Computed values

tetragonal Au2 Ca1 Mg1 Si1 (I-4m2) by HSEsol -> calculated bandgap 0.00 eV
BaPtBiO6 (P312) by v2-sregTM -> DOS near EF (about ±0.2 eV) 0.874 states/eV per atom